DFT results

NiSb2 (Pa-3), (001) slab, film thickness 6.2 Å / r2SCAN+rVV10 / theoretical band gap: 0.00 eV
Ge3Si3N8 (Cc) / r2SCAN / theoretical band gap: 3.88 eV
NbWMo (C2/m), (110) slab, film thickness 7.8 Å / HISS+SOC / theoretical band gap: 0.00 eV
In3Te (P4/mmm), (110) surface, 11.1 Å film / HSE06 / theoretical band gap: 0.00 eV
Li4CuNCl2 (Immm), (100) slab, film thickness 3.6 Å / HSEsol / theoretical band gap: 2.97 eV
LaZrNbN3 (P21/m) / HSE06 / theoretical band gap: 0.00 eV
orthorhombic EuI2 (Pbca), (010) slab, film thickness 14.8 Å / HSE06 / theoretical band gap: 3.33 eV
YIn2GaAl3N7 (Cm) / HSE06 / theoretical band gap: 2.50 eV
Ni3Sb2As2 (P21/c), (010) slab, film thickness 15.9 Å / HSE06 / theoretical band gap: 0.00 eV
CaPtH4 (Immm), (100) surface, 7.7 Å film / HISS+SOC / theoretical band gap: 2.87 eV
Mg3SSe2 (Immm), (100) slab, film thickness 9.5 Å / HSE06 / theoretical band gap: 1.90 eV
Mo3Al8 (C2/m), (100) slab, film thickness 4.5 Å / HSE06 / theoretical band gap: 0.00 eV
InAl4AsSb4 (R3m) / HSE06 / theoretical band gap: 0.54 eV
BaSrCa2Te8 (P422) / SCAN0 / theoretical band gap: 1.74 eV
W2S3Te (C2/m) / HSE06+D3(BJ) / theoretical band gap: 1.13 eV
V11Ir (Immm) / OFR2 / theoretical band gap: 0.00 eV
Ru2CoCu (P-6m2), (11-20) slab, film thickness 5.2 Å / HSE06 / theoretical band gap: 0.00 eV
Ti2SnN, thin (11-20)-oriented layer, thickness t ≈ 8 Å (ordered-cell indices), Ge substitution at the outermost Sn sites / HSE06 / theoretical band gap: 0.00 eV
FeGe2, thin (100)-oriented layer, thickness ≈ 9 Å / HISS / theoretical band gap: 0.00 eV
InAl2P2Sb (Imm2), (100) slab, film thickness 12.3 Å / HSE06 / theoretical band gap: 1.27 eV
Hf4InC2Sb, thin (11-20)-oriented layer, film thickness ~8 Å, plane indexed on the ordered lattice / PBEsol / theoretical band gap: 0.00 eV
AgCd2AlSe4 (I-42m), (100) slab, film thickness 12.0 Å / r2SCAN+D3(BJ)-ATM / theoretical band gap: 1.29 eV
Rh7Si (Pmm2) / PBEsol / theoretical band gap: 0.00 eV
Cs2AgCoI4Cl2 (C2/m) / M08-SO / theoretical band gap: 3.73 eV